Calculated properties

AlAsSiS (space group P3m1) by HSE06+D3(BJ) → theoretical smallest direct gap 2.750 eV, hole mass (harmonic mean over directions) 0.404 m_e
MgIn2Te4 (space group I4/m) by HSE06 → theoretical smallest direct gap 1.748 eV